Si at the (11-23)[1-100] symmetric tilt grain boundary of hcp Ru (solute coverage of one atom per 0.83 nm²) was studied in r²SCAN (remark: this method missed its lab check), where its lowest segregation energy, referenced to a substitutional site in bulk Ru (negative values favour segregation) equals -1.02 eV.